When Mn<sub>2</sub>SrBa<sub>2</sub>O<sub>8</sub> [R-3m] is calculated with optB88-vdW+U, the net magnetic moment μ is 0.31 Bohr magnetons per atom.

When Ba2LuAsO6 [Fm-3m] is calculated with AM05, the E<sub>f</sub> is -2.64 eV atom⁻¹.

We ran v2-sregTM on Ag2TeI4 [I4/m] and found that its electron effective mass m* is 0.68 m₀.

We ran AK13 on SnCaAs<sub>2</sub> [I-42d] and found that its ⟨ε<sub>∞</sub>⟩ is 7.724 and its directionally averaged long-wavelength refractive index is 2.779.

When SnTlScBr<sub>6</sub> [P312] (under uniaxial strain of -0.75% in the [1-100] direction) is calculated with r²SCAN+rVV10, the strain energy is 0.038 meV per atom and the uniaxial normal stress (compression negative) is -0.044 GPa.

When Ru<sub>2</sub>BaSb<sub>2</sub> [I4/mmm] is calculated with PET-OMat-S (machine-learned potential), the lowest optical phonon frequency at Γ (imaginary shown as negative) is 76.85 cm^-1.

We ran PBEsol on Mg5CdTeS2Se3 [Pmm2] and found that its directional harmonic mean hole mass ⟨1/m<sub>h</sub>*⟩⁻¹ is 0.371 m₀, its Hill shear modulus is 40.85 GPa, its Hill Young's modulus E<sub>H</sub> is 101.5 GPa, its Γ-point frequency of the computational cell's topmost phonon branch is 321.4 cm^-1, its mixing enthalpy with respect to Pmm2 Mg<sub>5</sub>CdS<sub>3</sub>Se<sub>3</sub> and Pmm2 Mg<sub>5</sub>CdTe<sub>3</sub>Se<sub>3</sub> is 21.70 meV per atom and its ν<sub>VRH</sub> is 0.243.

We ran r2SCAN on Mo<sub>4</sub>N<sub>3</sub> [R-3m] and found that its E<sub>f</sub> is -0.17 eV atom⁻¹.

We ran HSE06 on AlHf<sub>2</sub> [P6<sub>3</sub>/mmc] and found that its lowest optical phonon frequency at Γ (imaginary shown as negative) is 86.70 cm^-1.

We ran optB88-vdW on Ba4H4At3I [I4mm] and found that its lowest optical phonon frequency at Γ (imaginary shown as negative) is 49.50 cm^-1.

When TiPd2Zn3 [P4mm] is calculated with MACE-MPA-0 (machine-learned potential), the lowest optical phonon frequency at Γ (imaginary shown as negative) is 81.65 cm^-1.

We ran HSE06 on PdNiRh<sub>4</sub>La<sub>2</sub>B<sub>2</sub> [I4/mmm] and found that its E<sub>f</sub> is -0.84 eV atom⁻¹.